DFT (r2SCAN) predicts that a (10-11) slab of Co6 Ge6 Zr1 [P6/mmm] (7.6-Å-thick slab) (remark: doubtful: it includes the strain energy of another functional's geometry) has a surface energy of 1.7 J m-2.

DFT (LDA) predicts that the (10-10) surface of TaN [P-62m] (16.5 Å film) has a surface energy of 3.3 J m-2.